Crystal	Symmetry	Case	Theory	Remark	Result
A15 V<sub>3</sub>Au	-	point defect Al<sub>Au</sub>, 1 of 8 replaced	HISS	-	electronic density of states near the Fermi level (within about 0.4 eV) 0.571 states/eV per atom
Y<sub>6</sub>PtIn<sub>2</sub>	P-62m	point defect O<sub>i</sub><sup>×</sup>, 27-atom host supercell	HISS	-	electronic density of states near the Fermi level (within about 0.4 eV) 0.776 states/eV per atom
LaCu<sub>2</sub>F<sub>8</sub>	I422	point defect Xe<sub>i</sub><sup>×</sup>, 33-atom host supercell	r2SCAN	doubtful: the cell isn't fully relaxed	electronic density of states near the Fermi level (within about 0.4 eV) 0.359 states/eV per atom; spin polarisation in the vicinity of the Fermi level -25.77 %; total spin magnetic moment of the cell 7.403 μB; max. atomic spin moment m<sub>s</sub> 1.147 μB
Zr<sub>6</sub>RuTe<sub>2</sub>	P31m	-	PBEsol	-	electronic density of states near the Fermi level (within about 0.4 eV) 0.803 states/eV per atom
Hf3Sn2Se5Te5	P1	-	OFR2	-	electronic density of states near the Fermi level (within about 0.4 eV) 0.201 states/eV per atom
Co<sub>7</sub>Cu<sub>2</sub>Ag	Amm2	-	optPBE-vdW	-	electronic density of states near the Fermi level (within about 0.4 eV) 1.010 states/eV per atom; spin polarisation in the vicinity of the Fermi level -63.55 %; max. atomic spin moment m<sub>s</sub> 1.636 μB
Ta<sub>4</sub>FeZn	P4/mcc	-	r2SCAN	-	electronic density of states near the Fermi level (within about 0.4 eV) 0.976 states/eV per atom
V<sub>2</sub>Pd	Fmmm	-	HSE06	-	electronic density of states near the Fermi level (within about 0.4 eV) 1.016 states/eV per atom
Sn3TiTe8	R-3m	-	LDA	-	electronic density of states near the Fermi level (within about 0.4 eV) 0.660 states/eV per atom
V5Mo	P-3m1	neutral V-on-Mo antisite, 36-atom cell	MS1	-	electronic density of states near the Fermi level (within about 0.4 eV) 1.446 states/eV per atom
Fe<sub>5</sub>Ir<sub>7</sub>	Cmmm	-	HSE06	not the ground state	electronic density of states near the Fermi level (within about 0.4 eV) 0.520 states/eV per atom; spin polarisation in the vicinity of the Fermi level -7.24 %; max. atomic spin moment m<sub>s</sub> 3.581 μB
Ta<sub>2</sub>Mo	C2/m	point defect W<sub>Mo</sub>, 1 of 12 replaced	r2SCAN	-	electronic density of states near the Fermi level (within about 0.4 eV) 0.826 states/eV per atom
VNi	P4/nmm	-	MS-PBEl	-	electronic density of states near the Fermi level (within about 0.4 eV) 0.876 states/eV per atom
Ti2In5	P4/mbm	Ta substituting for Ti, 1 in 8	r2SCAN+rVV10	-	electronic density of states near the Fermi level (within about 0.4 eV) 0.568 states/eV per atom
Ru<sub>4</sub>SeCl<sub>9</sub>Br<sub>2</sub>	P1	middle impurity pair	r2SCAN+D3(BJ)-ATM	-	electronic density of states near the Fermi level (within about 0.4 eV) 0.620 states/eV per atom
Ga5N4As	R3m	C substituting for N (site 2 of 4), 1 in 16	PBEsol	-	electronic density of states near the Fermi level (within about 0.4 eV) 0.094 states/eV per atom
Hf5TiN5	C2/m	-	SCAN+rVV10	-	electronic density of states near the Fermi level (within about 0.4 eV) 0.376 states/eV per atom
W<sub>2</sub>Re<sub>2</sub>MoS<sub>6</sub>Se<sub>4</sub>	Cm	-	rev-vdW-DF2	-	electronic density of states near the Fermi level (within about 0.4 eV) 0.358 states/eV per atom; ΔE<sub>mix</sub> vs. Cm W<sub>2</sub>Mo<sub>3</sub>S<sub>6</sub>Se<sub>4</sub> and Cm W<sub>2</sub>Re<sub>3</sub>S<sub>6</sub>Se<sub>4</sub> 17.43 meV/atom
YFeGe	I4/mmm	-	LDA	-	electronic density of states near the Fermi level (within about 0.4 eV) 0.758 states/eV per atom; max. atomic spin moment m<sub>s</sub> 0.003 μB; spin polarisation in the vicinity of the Fermi level -18.55 %
TiCoAl	P6<sub>3</sub>/mmc	-	PBEsol	doubtful: the average over energy may be far from the value at the Fermi level itself, and can even change the other way	electronic density of states near the Fermi level (within about 0.4 eV) 0.369 states/eV per atom
TaFe4Al3	P4/mmm	neutral Al vacancy (next to 5 Al, 8 Fe and 1 Ta), 32-atom cell	PBEsol	doubtful: the cells may be in different spin or electronic states, so their differences needn't come from the stated change	electronic density of states near the Fermi level (within about 0.4 eV) 0.791 states/eV per atom; spin polarisation in the vicinity of the Fermi level 2.02 %; total spin magnetic moment of the cell 4.864 μB
RuNiCuAl3	P3m1	neutral Ni-on-Ru antisite, 36-atom cell	PBEsol	-	electronic density of states near the Fermi level (within about 0.4 eV) 0.416 states/eV per atom
Ti2VMo5N4	Pmm2	-	LDA	-	electronic density of states near the Fermi level (within about 0.4 eV) 0.567 states/eV per atom
Hf<sub>4</sub>ZnGa	P4/mcc	point defect Si<sub>Ga</sub>, 1 of 4 replaced	r2SCAN	-	electronic density of states near the Fermi level (within about 0.4 eV) 0.969 states/eV per atom